Calculated properties

- dissociation of adsorbed N(CH₃)₂ into CH₃NCH₂* and H* on Si-terminated TaSi₂(101̄2): r2SCAN+rVV10//rev-vdW-DF2 (remark: the same calculation in rev-vdW-DF2 missed its lab check) forward activation barrier from the adsorbed reactant 1.64 eV
- diplatinum silicide (space group I4/mmm), jump of one matrix platinum atom into an adjacent vacant platinum site, jump vector (-0.5, 0.5, 0) in fractional coordinates, jump length 2.79 Å: r2SCAN (remark: not checked against measurements; the jump passes through an intermediate minimum) migration energy Em 1.26 eV